First-principles data

| crystal | system | theory | mean bond length ⟨Hf–Cl⟩ [Å] | average Hf–OH₂ bond length [Å] | number of H-bonds donated to outer-shell waters | H-bond count with outer waters (solute as acceptor) |
|---|---|---|---|---|---|---|
| [HfCl(H2O)7]³⁺ in aqueous solution | dodecahedral, singlet | B3LYP-D4/C-PCM with 12 explicit outer waters | 2.554 | 2.241 | 12 | 1 |
| aqueous [HfCl4(H2O)2] | octahedral, singlet | B3LYP-D4/C-PCM with 12 explicit outer waters | 2.475 | 2.140 | 4 | 3 |